CH2CHC on Si-terminated tetragonal MoSi2(112) | rev-vdW-DF2 (remark: this method missed its lab check) | E_form using CH4 gas and H2 gas as references: 2.56 eV
the reaction Ir(acac)(CO)2(g) → Ir(s) + 3/2 C2H2(g) + 4 CO(g) + 2 H2(g), acac: acetylacetonate | rev-vdW-DF2 (remark: this method missed its lab check, putting depositions too far uphill) | reaction energy without zero-point or thermal corrections: 8.03 eV | ΔG at 200 °C with each gas at 1 bar: 2.69 eV | ΔG at 300 °C with each gas at 1 bar: 1.74 eV | ΔG at 400 °C with each gas at 1 bar: 0.80 eV
reaction Ni(iPr-amd)2(g) + 2 SiH3N(CH3)2(g) → NiSi2(s) + 2 CH3CH(CH3)NC(CH3)NC(CH3)CH3(g) + 2 CH3NCH2(g) + 5 H2(g), iPr-amd: N,N'-diisopropylacetamidinate | rev-vdW-DF2 (remark: this method missed its lab check, putting depositions too far uphill) | reaction energy without zero-point or thermal corrections: 2.33 eV | ΔG at 200 °C with each gas at 1 bar: -2.43 eV | ΔG at 300 °C with each gas at 1 bar: -3.25 eV | ΔG at 400 °C with each gas at 1 bar: -4.08 eV
slab model of the orthorhombic Pca21 HfO2 (110) surface (free-standing, 8 cation layers), P ∥ c, 1 HF(ads) per face, 36 Å² cell | r2SCAN+rVV10 (remark: not checked against measurements) | avg. cation Bader charge, cation layer no. 1 from surface, avg. of both faces: 2.64 e | avg. cation Bader charge, cation layer no. 2 from surface, avg. of both faces: 2.66 e | avg. cation Bader charge, cation layer no. 3 from surface, avg. of both faces: 2.66 e | avg. cation Bader charge, cation layer no. 4 from surface, avg. of both faces: 2.66 e